First-principles data

| Compound | Symmetry | Method | States at Fermi level with spin-orbit coupling [per eV per atom] |
|---|---|---|---|
| Bi6IrPd | R-3, no. 148 | r2SCAN+rVV10 | 0.64 |
| YAm5N6 | C2/m | r²SCAN | 1.10 |
| Au2RuZr | P4/mmm, no. 123 | r²SCAN | 0.17 |
| BaCuIrNi | R3m, no. 160 | r²SCAN | 0.42 |